Calculations on rhombohedral BiFeO3 [R3c] (+2% biaxial strain in the (0001) plane) with MS2 yield a magnetization M of 0.00 μB/atom. When BiFeO3 (perovskite) is measured, the saturation moment per atom is 0.01 μB (in a saturating field, 5 K, weak ferromagnetism of canted antiferromagnet, epitaxial film, SQUID magnetometry).
With LDA, we obtain for a two-dimensional (2D) nanosheet of PI<sub>3</sub> a CBM effective mass of 0.45 m₀.